DFT results

r2SCAN+rVV10 predicts that IrRbF₆ (R3̄m) has a ΔEf of -2.2 eV atom⁻¹.
hybrid DFT (HSE06) predicts that NaRuO3 (P21/m) (remark: doubtful: it includes the strain energy of another functional's geometry) has a ΔEf of -1.1 eV atom⁻¹.
BEEF-vdW predicts that SnHgAg₂SeS₃ (Cm) has a ΔEf of -0.2 eV atom⁻¹.
MACE-MPA-0 (machine-learned potential) predicts that CdCuO2 (I-42d) has a ΔEf of -0.8 eV atom⁻¹.
DFT (PBEsol) gives Hg2ZnSTe2 (Cm) a ΔEf of -0.3 eV atom⁻¹.
DFT (PBEsol) predicts that Ti2TaZn (P4/mmm) has a ΔEf of -0.1 eV atom⁻¹.
PET-OMAD-S (machine-learned potential) predicts that RhMo₂Nb (Ama2) has a ΔEf of -0.1 eV atom⁻¹.
hybrid DFT (HSE06) gives ZnNiNa₂O₄ (P2/m) a ΔEf of -1.2 eV atom⁻¹.
PET-MAD-S 1.6 (machine-learned potential) gives PdNb₆Ta (I4/mmm) a ΔEf of 0.0 eV atom⁻¹.
DFT (r2SCAN) gives ScNbO4 (I41/amd) a ΔEf of -3.2 eV atom⁻¹.
PET-MAD-S 1.6 (machine-learned potential) predicts that Pt₂Ga₃ (P3̄m1) has a ΔEf of -0.7 eV atom⁻¹.
SevenNet-0 (machine-learned potential) predicts that Al₄GaSb₃As₂ (R3m) has a ΔEf of -0.3 eV atom⁻¹.
revTPSS predicts that Sc₂SiTe (R3m) has a ΔEf of -1.0 eV atom⁻¹.
DFT (r2SCAN) predicts that AgLaSeTe (R3̄m) has a ΔEf of -1.4 eV atom⁻¹.
DFT (PBEsol) predicts that BaIn2O4 (Fd-3m) has a ΔEf of -1.9 eV atom⁻¹.
DFT-LDA gives Ag₄CaBaSi₄ (Cmmm) (remark: doubtful: it includes the strain energy of another functional's geometry) a ΔEf of -0.3 eV atom⁻¹.
MS-PBEl gives Ga₂ZrGe (I4/mmm) a ΔEf of -0.5 eV atom⁻¹.
r2SCAN+D3(BJ)-ATM+SOC gives Ga₂AlZr₆N₃ (C2/m) (remark: doubtful: it includes the strain energy of another functional's geometry) a ΔEf of -1.2 eV atom⁻¹.
rev-vdW-DF2 predicts that CaRuIrAs2 (I-4m2) has a ΔEf of -0.6 eV atom⁻¹.
r2SCAN+SOC gives AgAuPdSr (I4̄m2) a ΔEf of -0.3 eV atom⁻¹.
MACE-MPA-0 (machine-learned potential) gives Mn₃CrMo₂ (R3̄m) a ΔEf of -0.1 eV atom⁻¹.
vdW-DF2 predicts that InZn₂LiSe₄ (I4̄2m) has a ΔEf of -0.8 eV atom⁻¹.
MACE-MPA-0 (machine-learned potential) predicts that AlGa3S2Se4 (Cm) has a ΔEf of -0.7 eV atom⁻¹.
DFT (r2SCAN) predicts that ordered Ta₀.₂₅Nb₀.₇₅Pd₂ (C2/m) has a ΔEf of -0.4 eV atom⁻¹.